formula	space group	functional	result
Sn2Si3Se6	No. 5	r²SCAN	density of states within about 0.4 eV of the Fermi energy 0.284 states/eV per atom
In3Fe2Mn	No. 65	r²SCAN	density of states within about 0.4 eV of the Fermi energy 0.448 states/eV per atom; highest zone-center phonon frequency of the computed cell 213.3 cm^-1; maximum local spin moment 3.795 Bohr magnetons
SnNiCo3Y	No. 10	HSE	density of states within about 0.4 eV of the Fermi energy 0.331 states/eV per atom; spin polarization ratio near the Fermi energy -6.29 %; highest zone-center phonon frequency of the computed cell 280.6 cm^-1; maximum local spin moment 2.185 Bohr magnetons; YNi4Sn–YCo4Sn mixing energy (Cmmm endmembers as reference) 2.019 meV atom⁻¹
Pb2Zr	No. 11	vdW-DF-cx	density of states within about 0.4 eV of the Fermi energy 0.435 states/eV per atom
SrCaLa4C2Sn2	No. 139	BEEF-vdW	density of states within about 0.4 eV of the Fermi energy 0.373 states/eV per atom
In3Cu3AuAg2Y3	No. 44	r2SCAN+D3(BJ)-ATM+SOC	density of states within about 0.4 eV of the Fermi energy 0.345 states/eV per atom; YAgCuIn–YAuCuIn mixing energy (F-43m endmembers as reference) -0.347 meV atom⁻¹
In4Pt4Cd3Mg	No. 215	GGA-PBEsol	density of states within about 0.4 eV of the Fermi energy 0.418 states/eV per atom; Hill-averaged shear modulus GH 19.34 GPa; E_VRH 54.50 GPa; highest zone-center phonon frequency of the computed cell 236.6 cm^-1; MgPtIn–CdPtIn mixing energy (F-43m endmembers as reference) -2.199 meV atom⁻¹; Poisson's ratio (Hill) 0.409
Sn3TeSe8	No. 166	optB88-vdW	density of states within about 0.4 eV of the Fermi energy 0.180 states/eV per atom